Calculated properties

a-InGaZnO4 cooled at a rate of 270 × 10¹² K/s, O atom (bonded to 3 Ga at 1.80 to 1.99 Å), defect-free, quenched sample 7 by r²SCAN with semicore states (remark: such values missed their lab check; a learned potential made the glass) => ¹⁷O quadrupole coupling constant (C_Q) 4.50 MHz